Simulation summary

GGA-PBEsol gives tin sesquioxide (space group P21/c) (using the Pb2O3 cell parameters) a static dielectric constant κ of 22.

r²SCAN+D3(BJ) gives HfSeTe (space group P3m1) (+1% (0001) biaxial strain) an ε⊥ (normal to the (0001) plane) of -0.462 %.

r²SCAN gives TaB2F8 (space group C2/m) (remark: doubtful: it includes the strain energy of another functional's geometry) an E_f of -2.5 eV atom⁻¹.

rev-vdW-DF2 predicts that LiScCuAl (space group F-43m) (on the lattice of LiScAuAl) has a mean density of states in a window of roughly ±0.2 eV centred on EF of 0.185 states/eV per atom and a Fermi-surface average of vF of 3.175 10⁵ m/s.

GGA-PBEsol gives ordered ScAl0.25Ga0.75 (space group Cm) an E_f of -0.6 eV atom⁻¹.

GGA-PBEsol gives A15 V3Sn (space group Pm-3n) (-1.5% uniaxial strain along [110], other dimensions held) a lowest Γ-point phonon frequency excluding acoustic modes (imaginary reported as negative) of 92.53 1/cm.

GGA-PBEsol predicts that In3TaS4 (space group I-43m) (remark: doubtful) has an average electron effective mass of 0.57 m_0.

r²SCAN gives Pb4SnSTe4 (space group R3m) (remark: without LO-TO splitting) a highest phonon wavenumber at q = 0 (without LO–TO splitting) of 184 1/cm.

GGA-PBEsol gives ordered Cd0.25Hg0.75Te (space group Amm2) (sheared by +1.8% between the [001] and [100] axes) a lowest Γ-point phonon frequency excluding acoustic modes (imaginary reported as negative) of 18.99 1/cm.

r²SCAN gives MoB3 (space group R-3m) (+1.6% biaxial strain in the (0001) plane) an ε⊥ (normal to the (0001) plane) of -1.125 %.

r²SCAN gives lanthana (space group R-3) a relative energy vs. the P-3m1 polymorph of 101.3 meV per atom.

r²SCAN+rVV10 predicts that AlPd3 (space group R-3m) has a volume of 14 Å^3/atom.

PBEsol+DMFT gives CrRh4CuGa2 (space group P4/mmm) (pressurized to 2.5 GPa) a calculated VBM–CBM gap of 0.0 eV.

EAM (force field) predicts that Pd5PtCu2 (space group I4/mmm) has a bulk modulus K of 172 GPa.

GGA-PBEsol predicts that Cs2RbWO3F3 (space group R3) has an elastic stiffness c44 of 19.35 GPa, a highest Gamma-point phonon wavenumber of the calculated cell of 902.7 1/cm, a mixing energy relative to Rb3WO3F3 and Cs3WO3F3 in the R3 structure of -19.15 meV per atom, a VRH Poisson's ratio of 0.315, a longitudinal wave velocity of the polycrystalline aggregate of 3.168 km s⁻¹ and a polycrystalline transverse sound velocity of 1.645 km s⁻¹.

GGA-PBEsol gives FeRu3 (space group C2/m) (remark: not the ground state) a lowest Γ-point phonon frequency excluding acoustic modes (imaginary reported as negative) of 117.1 1/cm.

optB88-vdW gives antiperovskite Y3SnC a volume of 23 Å^3/atom.

GGA-PBEsol gives CsInSe2 (space group C2/c) (remark: without LO-TO splitting) a highest phonon wavenumber at q = 0 (without LO–TO splitting) of 236 1/cm.

LDA gives W4TiC5 (space group Amm2) a mean density of states in a window of roughly ±0.2 eV centred on EF of 0.540 states/eV per atom.

TASK predicts that GeBiF5 (space group C2/c) has an average electron effective mass of 0.62 m_0.

HSE predicts that calcium selenide (space group R3m) has a calculated minimum direct energy gap of 3.755 eV. As measured, CaSe (phase not stated) has a smallest direct gap of 4.9 eV (2 K, at X).

HSE predicts that Sr4SnTe5 (space group I4/mmm) has a calculated minimum direct energy gap of 1.214 eV.

SOGGA11-X gives TaSe2H (space group R3m) (on the lattice of TaS2H) a calculated minimum direct energy gap of 4.213 eV.

PBEsol+SOC gives AlBP2 (space group Pmn21) a calculated minimum direct energy gap of 0.568 eV.